As on Si's site next to B on Si's site in alpha-quartz SiO2 (P3221) (charge 0, C1 symmetry, local vibrational mode: the highest of 3, in a phonon gap) was studied in RPBE at r²SCAN's lattice (remark: its lab check passed, but had no case like this; the structure may be metastable in r2SCAN), where its harmonic wavenumber equals 919 cm-1. polar orthorhombic (Pca21) ZrO2 with Gd on 6.25% of the cation sites and compensating vacancies on 1.56% of the O sites (stress-free, one quasi-random Zr30Gd2O63 cell, uniform polarization reversal through the tetragonal structure) was studied in DFT (PBEsol) (remark: the same calculation in r2SCAN+rVV10 missed its lab check; real films switch at far lower fields), where its intrinsic coercive field from the path's steepest slope (forward) equals 6.8 MV/cm and its intrinsic coercive field from the path's steepest slope (backward) equals 5.3 MV/cm. An O atom (bonded to H and C, and to Hf of the surface; donating an H bond to O) of intact adsorbed EtOH on HfO2(-111) (monoclinic, hydroxylated, 2.3 terminal OH nm⁻² + 2.3 bridging OH nm⁻²) (at a coverage of 0.76/nm²) was studied in r²SCAN on r²SCAN+rVV10 geometries, where its Bader charge of O (ground state) equals -1.26 e, its Bader charge of O (with the core hole, counting its charge) equals -0.79 e and its adsorbate's gain of Bader electrons with the core hole (which overstates the charge transfer) equals 0.18. Within rev-vdW-DF2, an adlayer of NH2 on Al-terminated Al3Ti(110) (1.4 nm² cell) (remark: the surface itself rearranges) is found to have a work function (8.6 per nm²) of 2.47 eV, a work function (10.0 per nm²) of 2.44 eV, a mean Bader charge per adsorbate (10.0 per nm²) of -0.91 e, a work function (11.4 per nm²) of 2.37 eV and a mean Bader charge per adsorbate (11.4 per nm²) of -0.90 e. Within r²SCAN on r²SCAN+rVV10 geometries, a B atom (bonded to 3 Cl, and to O of the surface) of intact adsorbed BCl3 on TiN(111), with a full layer of O in the places of the next N, and H on one O in three (coverage 1.08 per nm²) (remark: an idealized termination) is found to have a Bader charge of B (ground state) of 2.12 e, a Bader charge of B (with the core hole, counting its charge) of 0.95 e and an adsorbate's gain of Bader electrons with the core hole (which overstates the charge transfer) of 0.69. An O atom (in C2H4O2; bonded to H and C) of reacted acetic acid (inserted into a surface Si-Si bond) on Si(100)-(2×1), with one H on each dimer atom (coverage 0.85 per nm²) was studied in r²SCAN ΔSCF on r²SCAN+rVV10 geometries (remark: not checked against measurements; other products may be lower), where its core-level O 1s binding-energy shift (relative to O bonded to H and C in gaseous AcOH) equals -2.53 eV, its initial-state part of the O 1s shift (relative to O bonded to H and C in gaseous AcOH) equals -0.37 eV and its final-state (screening) part of the O 1s shift (relative to O bonded to H and C in gaseous AcOH) equals -2.16 eV. missing oxygen atom in amorphous In-Ga-Zn oxide with In, Ga and Zn in the atomic ratio 5:1:6 (O environment 2In + 2Zn, 9-site mean, EF at the conduction band edge, with respect to ½O2) was studied in HSE06 hybrid DFT (remark: a learned potential made the glass; not checked against measurements), where its formation energy (charge +2) equals 2.56 eV. The reaction EtSH → SEt* + H* (by S-H scission; EtSH = ethanethiol) on Cu(111) (clean surface) (0.88 nm² slab cell, gas phase at 10 Pa) was studied in transition-state theory on optB88-vdW//r²SCAN+rVV10 (remark: r2SCAN+rVV10 missed its lab check on sticking probabilities), where its Arrhenius activation energy of the reaction from the adsorbed state (250 °C) equals 0.42 eV, its log10 of the rate constant of the reaction from the adsorbed state in s⁻¹ (250 °C) equals 8.9, its log10 of the reverse rate constant in s⁻¹ (250 °C) equals 4.1 and its log10 of the reaction probability per collision (250 °C) equals -0.9. A Na_i center in cubic indium monophosphide (F-43m, No. 216) was studied in HSE06 hybrid DFT (remark: a lower state may be missing; this method missed its lab check), where its highest stable charge equals 1 e and its lowest stable charge equals 0.00 e. La2Ir7 (R-3m) (r2SCAN structure) was studied in r²SCAN + Boltzmann transport with a constant mean free path (remark: not checked against measurements), where its transverse orbital magnetoresistance Δρ/ρ (averaged over three axes, with field times mean free path at 100 T nm) equals 5.2 %, its transverse orbital magnetoresistance Δρ/ρ (averaged over three axes, with field times mean free path at 1000 T nm) equals 98 %, its longitudinal orbital magnetoresistance Δρ/ρ (averaged over three axes, with field times mean free path at 100 T nm) equals 2.5 % and its longitudinal orbital magnetoresistance Δρ/ρ (averaged over three axes, with field times mean free path at 1000 T nm) equals 31 %. Within transition-state theory on rev-vdW-DF2//r²SCAN+rVV10, bis(cyclopentadienyl)ruthenium adsorbed on a full inhibitor layer of acetic acid (bound by AcOH → C2H3O2* + ½ H2; 7.6 per nm²) on Ru(0001) (clean surface) (1.57 nm² slab cell, gas phase at 10 Pa) (remark: not checked against measurements; with estimated vibrations) is found to have a log10 of the equilibrium fractional coverage by the intact molecule, ignoring reactions (250 °C) of -10.2. Within PBE0-D3(BJ)//ωB97X-D3(BJ), the gas-phase dissociative electron attachment e⁻ + GeMe3(OPh) → GeMe2(OPh) + CH3⁻ (remark: not checked against measurements) is found to have a thermochemical threshold energy at 0 K of 3.38 eV.